According to r2SCAN+rVV10, a top Hf atom (originally bonded to 6 F) carrying 2 PMe3 on amorphous HfOF2 (1.39 nm² cell) (remark: a state may be metastable; one site of one small amorphous model) has a Bader charge q of the hafnium atom of 2.69 e, a total Bader charge of the ligands of 0.42 e, a Hf atom outward displacement of 0.25 Å, a bond length from the Hf atom to its nearest bonded surface atom of 2.07 Å and a CN of Hf to the surface (remaining bonds, excluding ligands) of 5.
At the r2SCAN+rVV10 level, a top Hf atom (originally bonded to 6 F; already out on the surface, 6.3 Å from its lattice site) carrying 1 NH3 on surface-fluorinated monoclinic HfO2(-111) (F coverage: 18.3 atoms/nm²) (rebuilt surface structure, A_cell = 1.31 nm²) (remark: the surface has many rebuilt forms, and lower ones may exist; the surface is metastable, as it has a lower form) shows a Bader charge q of the hafnium atom of 2.84 e, a total Bader charge of the ligands of 0.16 e, a Hf atom outward displacement of -0.58 Å, a bond length from the Hf atom to its nearest bonded surface atom of 2.11 Å and a CN of Hf to the surface (remaining bonds, excluding ligands) of 4.